First-principles data

## Si in Fd-3m, #227, 90° Shockley partial dislocation with an O interstitial, Burgers vector 1/6⟨112⟩, line along ⟨110⟩, glide plane (111), core structure: glide set, with the single-period reconstruction, one defect per 15.4 Å of line
dielectric-dependent r²SCAN hybrid on r²SCAN geometries results
remark: the same calculation in r2SCAN missed its lab check; may be wrong, to judge by measurements
binding energy to the dislocation (positive if they attract, charge 0): 0.95 eV